- P-doped Σ3 (112)[1-10] symmetric tilt grain boundary of fcc Ir, GB solute coverage = 1.38 atoms nm⁻²: DFT (r2SCAN) (remark: this method missed its lab check) energy change on moving the solute from its most stable bulk Ir site to the most stable segregation site (negative if bound) -1.37 eV